DFT results

SnAu (space group P63/mmc), NiAs-type structure, in shear on (0001) along [2-1-10], other stresses relaxed by RPBE (remark: not checked against measurements; in r2SCAN an instability sets in before the peak) => engineering shear strain at peak shear stress 21 %
Al3Ni2 (space group P-3m1), D513 structure, in shear on (0001) along [-12-10], other stresses relaxed by RPBE (remark: not checked against measurements; the indices depend on the axes' setting, which may be turned 180° about c from the usual one) => engineering shear strain at peak shear stress 18.4 %
osmium (space group P63/mmc), in shear on (0001) along [2-1-10], other stresses relaxed by PBEsol (remark: not checked against measurements; in r2SCAN an instability sets in before the peak) => engineering shear strain at peak shear stress 15.4 %
ruthenium(IV) oxide (space group P42/mnm), rutile-type structure, in shear on (110) along [001], other stresses relaxed by PBEsol (remark: not checked against measurements; in r2SCAN an instability sets in before the peak; the crystal gives way abruptly) => engineering shear strain at peak shear stress 28 %
zirconium disilicide (space group Cmcm), C49 structure, axes c < a < b, in shear on (100) along [001], other stresses relaxed by PBEsol (remark: not checked against measurements; in r2SCAN an instability sets in before the peak) => engineering shear strain at peak shear stress 24.5 %
zirconium dioxide (space group P21/c), baddeleyite structure, axes a < b < c, β = 99°, in shear on (110) along [001], other stresses relaxed by r²SCAN (remark: not checked against measurements; the crystal gives way abruptly) => engineering shear strain at peak shear stress 13.1 %
zinc(II) selenide (space group F-43m), in shear on (111) along [11-2], other stresses relaxed by r²SCAN (remark: not checked against measurements; another distortion may set in much earlier) => engineering shear strain at peak shear stress 56 %
cadmium sulphide (space group P63mc), wurtzite structure, in shear on (10-10) along [-12-10], other stresses relaxed by RPBE (remark: not checked against measurements) => engineering shear strain at peak shear stress 29.8 %
cobalt (space group P63/mmc), in shear on (10-10) along [0001], other stresses relaxed by PBEsol (remark: not checked against measurements) => engineering shear strain at peak shear stress 9.7 %
aluminum antimonide (space group F-43m), in shear on (111) along [1-10], other stresses relaxed by RPBE (remark: not checked against measurements) => engineering shear strain at peak shear stress 28 %
SnAg3 (space group Pmmn), D0a structure, axes b < c < a, in shear on (010) along [100], other stresses relaxed by RPBE (remark: not checked against measurements) => engineering shear strain at peak shear stress 12.2 %
trinickel aluminide (space group Pm-3m), L12 structure, in shear on (111) along [11-2], other stresses relaxed by r²SCAN (remark: not checked against measurements; in PBEsol an instability sets in before the peak) => engineering shear strain at peak shear stress 15.2 %
iridium monosilicide (space group Pnma), MnP-type structure, axes b < a < c, in shear on (100) along [010], other stresses relaxed by r²SCAN (remark: not checked against measurements) => engineering shear strain at peak shear stress 14 %
silicon (space group P63/mmc), hexagonal-diamond structure, in shear on (0001) along [1-100], other stresses relaxed by RPBE (remark: not checked against measurements) => engineering shear strain at peak shear stress 24.5 %
aluminium phosphide (space group F-43m), in shear on (111) along [1-10], other stresses relaxed by RPBE (remark: not checked against measurements) => engineering shear strain at peak shear stress 31.5 %